Simulation summary

Task: estimate the rev-vdW-DF2 result for Se_{Pb}× in La₅Pb₃Se [P6₃/mcm, #193] (36-atom cell).
Answer: near-Fermi-level density of states (DOS, window half-width ≈ 0.4 eV) 0.753 states/eV per atom

Task: estimate the HISS result for the (100) CsRbPdSe₂ surface [Imm2, #44] (11.5 Å film).
Answer: calculated electronic band gap 0.67 eV

Task: estimate the PET-OMAD-S (machine-learned potential) result for ScRhSi₃ [Cmmm, #65].
Answer: lowest ω_opt(Γ) (< 0 if imaginary) 62.68 cm^-1

Q: What does PBEsol+SOC give for Hf₃Co₂Cu [P4/mmm, #123]?
A: The near-Fermi-level density of states (DOS, window half-width ≈ 0.4 eV) is 0.925 states/eV per atom.

Task: estimate the PBEsol result for Mg₃CuS₂Te₂ [C2, #5].
Answer: atomic volume 25.5 Å³/atom

Q: What does MS-PBEl give for the (010) Y₂Ni₃B₆ surface [Cmmm, #65] (4.3 Å film)?
A: The work function Φ is 2.77 eV.

Task: estimate the HSE06 result for LaYGa₂ [P4/mmm, #123].
Answer: near-Fermi-level density of states (DOS, window half-width ≈ 0.2 eV) 0.386 states/eV per atom and mean Fermi speed 5.763 10⁵ m/s

Q: What does rev-vdW-DF2 give for the (110) Ba₄GeBr₄ surface [C2/m, #12] (13.5 Å film) (remark: doubtful: it includes the strain energy of another functional's geometry)?
A: The surface energy σ is 0.48 J m-2.

Q: What does PET-OMat-S (machine-learned potential) give for Cu substituting for Ni in WNiAl2 [Fm-3m] (1 in 8)?
A: The substitutional energy is 0.64 eV.

Task: estimate the HSE03 result for the (110) Cs₂Rh₂NiS₄ surface [Fmmm, #69] (7.6 Å film).
Answer: calculated electronic band gap 0.00 eV

Task: estimate the r²SCAN result for the (101̄0) hexagonal Laves phase CeOs₂ surface (9.2 Å film).
Answer: work function Φ 3.02 eV

Q: What does HISS give for the (112̄0) Mo₂CSi surface [P6̄m2, #187] (4.4 Å film) (remark: doubtful: it includes the strain energy of another functional's geometry)?
A: The surface energy σ is 2.75 J m-2.

Q: What does PET-MAD-S 1.6 (machine-learned potential) give for Mo₂WVSe₅Te₃ [Pm, #6] (remark: doubtful: it includes the strain energy of another functional's geometry)?
A: The enthalpy of formation is -0.55 eV atom⁻¹.

Task: estimate the r²SCAN result for the (112̄0) YAlCO surface [R3̄m, #166] (8.6 Å film).
Answer: conduction band minimum below the vacuum level 2.29 eV

Q: What does r²SCAN give for RaSr₂Cd₆As₆ [P3̄1m, #162]?
A: The directionally averaged hole effective mass (harmonic mean) is 0.116 mₑ and the RaCd₂As₂–SrCd₂As₂ mixing energy (P3̄m1 endmembers as reference) is 12.08 meV per atom.

Q: What does PBEsol give for CaPd₄Bi₂ [P4₂/mnm, #136]?
A: The near-Fermi-level density of states (DOS, window half-width ≈ 0.4 eV) is 0.534 states/eV per atom.

Task: estimate the EAM (force field) result for Co₂NiAl₄ [R3m, #160].
Answer: c44 74.35 GPa, Poisson's ratio νH in the Hill approximation 0.342, longitudinal wave velocity of the polycrystalline aggregate 5.959 km/s, transverse elastic wave velocity in the polycrystal 2.919 km/s and Debye temperature ΘD from the average sound velocity 414.8 K

Task: estimate the PBEsol result for HfRh₂Al₅ [I4/mmm, #139].
Answer: bulk modulus B0 135 GPa

Q: What does DD-RSH-CAM give for Zr_{Bi} (site 2 of 2) in Bi₄V₂O₁₁ [P1̄, #2] (1 in 8)?
A: The calculated largest spacing between adjacent energy levels near the Fermi level is 4.106 eV, the calculated HOMO-LUMO energy gap ΔEHL is 4.106 eV, the net spin magnetic moment per cell is 1 μB and the maximum site-projected spin moment is 0.800 μB.

Task: estimate the r²SCAN result for SrAg₃Ga₉ [P1̄, #2].
Answer: cell parameter a 5.789 Å, b 7.084 Å and c-axis length 7.093 Å

Task: estimate the r²SCAN+D3(BJ) result for Nb_{Ta} in TiTaIr₂ [P4/mmm, #123] (1 in 8).
Answer: near-Fermi-level density of states (DOS, window half-width ≈ 0.4 eV) 0.504 states/eV per atom

Q: What does TM give for the (001) TaNi surface [P4/nmm, #129] (17.3 Å film)?
A: The work function Φ is 4.58 eV.

Task: estimate the r²SCAN result for the (112̄0) SrCuP surface [P6̄m2, #187] (18.2 Å film).
Answer: near-Fermi-level density of states (DOS, window half-width ≈ 0.2 eV) 0.105 states/eV per atom

Task: estimate the r²SCAN result for Ga_{Ti} in antiperovskite Ti₃AlC (1 in 24).
Answer: cell parameter a 4.163 Å, average distance from the dopant site to its 2 nearest neighbors 2.013 Å and volume change per atom -0.292 %

Task: estimate the r²SCAN result for the (112̄0) cesium hexafluorobromate surface [R3̄m, #166] (5.8 Å film).
Answer: conduction band minimum below the vacuum level 4.03 eV

Q: What does r²SCAN+D3(BJ) give for Va_{S}× (site 7 of 7) in Hf₂Sn₂S₇Se [Pm, #6] (24-atom cell)?
A: The average outward movement of the atoms coordinating the defect site is 0.071 Å and the maximum atomic displacement in the host lattice is 0.479 Å.

Q: What does PET-OMAD-S (machine-learned potential) give for Va_{N}× (site 2 of 5) in Ga₈N₇P [Cm, #8] (32-atom cell, from the pure elements)?
A: The defect formation energy is 2.43 eV.

Task: estimate the r²SCAN+rVV10 result for Si_{Ge} in Na₂Ga₂GeS₆ [Fdd2, #43] (1 in 4) (remark: doubtful: it includes the strain energy of another functional's geometry).
Answer: substitutional energy -1.11 eV

Task: estimate the HSE06 result for H_{O} (4-fold site) in pyrochlore-type indium disilicate (1 in 28).
Answer: calculated largest spacing between adjacent energy levels near the Fermi level 3.753 eV and calculated HOMO-LUMO energy gap ΔEHL 0.000 eV

Q: What does LDA give for Si_{C} (next to 1 Hf and 5 Ti) in Hf₂Ti₃C₄ [C2/m, #12] (1 in 12) (remark: doubtful: it includes the strain energy of another functional's geometry)?
A: The substitutional energy is 2.73 eV.

Q: What does HSE06 give for the (010) LaCrOSe₂ surface [C2/m, #12] (5.8 Å film)?
A: The maximum site-projected spin moment is 3.649 μB.

Q: What does PBEsol give for Ni₅InSe [P4/mmm, #123]?
A: The near-Fermi-level density of states (DOS, window half-width ≈ 0.4 eV) is 0.601 states/eV per atom.